DFT results

At the HISS level, Ce substituting for Th in a sheet of Th2S2SeH2 (12.5% Ce) shows a computed width of the largest electronic gap close to EF of 2.653 eV and a computed occupied-unoccupied gap of 2.653 eV.
According to HSE06 hybrid DFT, H at the O position (next to 4 La) in La2Zr2O7 pyrochlore (1 in every 28 substituted) has a computed width of the largest electronic gap close to EF of 3.504 eV, a computed occupied-unoccupied gap of 1.454 eV, a total spin moment ms of the cell of 1 μ_B and a maximum spin magnetic moment on a single atom of 0.063 μ_B.
According to GGA-PBEsol, 1:2 ordered perovskite Ba3CaTa2O9 has a computed width of the largest electronic gap close to EF of 3.320 eV and a computed occupied-unoccupied gap of 3.320 eV.
According to revPBE0, N at the O position (site 7 of 9) in YLuO3 in Cm, no. 8 (1 in every 18 substituted) (remark: doubtful) has a computed width of the largest electronic gap close to EF of 3.102 eV.
At the HSE06 hybrid DFT level, a neutral Ag vacancy in AgCd2GaSe4 in Cm, no. 8 (32-site supercell) (remark: doubtful: the run may have ended in a false, metastable or unconverged electronic or spin state) shows a computed width of the largest electronic gap close to EF of 0.805 eV and a computed occupied-unoccupied gap of 0.000 eV. Experiment gives undoped AgCd2GaSe4 (phase not stated) a band gap of 1.7 eV (293 K, approximate value).
According to HSE06 hybrid DFT, Mg at the Ga position (site 2 of 7) in ordered Ga0.875Al0.125N in P3m1, no. 156 (Mg doping level: 3.57%) has a computed width of the largest electronic gap close to EF of 3.191 eV and a computed occupied-unoccupied gap of 0.000 eV.
At the DFT-LDA level, Be at the Al position (4-fold site) in brownmillerite-type Ca2Al2O5 (1 in every 8 substituted) (remark: doubtful: the moment doesn't fit the electron count, so bands are partly filled on this k-mesh) shows a computed width of the largest electronic gap close to EF of 3.989 eV and a computed occupied-unoccupied gap of 0.000 eV.
At the HSE06 hybrid DFT level, Te substituting for Se (next to 6 Pb) in MgPb2Se3 in P-3m1 (1 in 12) shows a computed width of the largest electronic gap close to EF of 0.813 eV and a computed occupied-unoccupied gap of 0.813 eV.
At the HSE06 hybrid DFT level, Cs2NaMnH6 in P-3m1, no. 164 (remark: doubtful) shows a computed width of the largest electronic gap close to EF of 2.197 eV.
At the HSE12s level, Ti at the Y position in SrYF5 in C2/c, no. 15 (1 in every 4 substituted) (remark: doubtful) shows a computed width of the largest electronic gap close to EF of 4.914 eV.
According to PBEsol+D3(BJ), a neutral Mg vacancy in Mg2CuAs2O8 in P-1, no. 2 (26-site supercell) has a computed width of the largest electronic gap close to EF of 2.455 eV and a computed occupied-unoccupied gap of 0.494 eV.
At the HSE06 hybrid DFT level, Pt at the Pb position in tetragonal perovskite PbTiO3 (1 in every 6 substituted) shows a computed width of the largest electronic gap close to EF of 3.305 eV and a computed occupied-unoccupied gap of 3.305 eV.
At the HSE06 hybrid DFT level, a neutral H vacancy (2-fold site) in K2AlH5 in P4/mmm (32-atom cell) shows a computed width of the largest electronic gap close to EF of 1.207 eV, a computed occupied-unoccupied gap of 0.766 eV, a total spin moment ms of the cell of 1 μ_B and a maximum spin magnetic moment on a single atom of 0.023 μ_B.
At the GGA-PBEsol level, the neutral H interstitial in SrSnP2O8 in P-3, no. 147 (36-site supercell) shows a computed width of the largest electronic gap close to EF of 2.506 eV and a computed occupied-unoccupied gap of 0.080 eV. Experimentally, undoped SrSnP2O8 (phase not stated) has an optical gap of 3.76 eV (UV absorption edge, UV-Vis absorption).
At the HSE06 hybrid DFT level, I at the S position (site 1 of 2) in a sheet of Pt3TeS4Se (1 in every 16 substituted) shows a computed width of the largest electronic gap close to EF of 1.747 eV and a computed occupied-unoccupied gap of 0.000 eV.
At the GGA-PBEsol level, Al at the Zn position (site 1 of 3) in ZnSe in R3m, no. 160 (1 in every 12 substituted) shows a computed width of the largest electronic gap close to EF of 1.199 eV and a computed occupied-unoccupied gap of 0.000 eV. When undoped ZnSe (F-43m) is measured, the band gap is 2.58 eV (298 K, direct).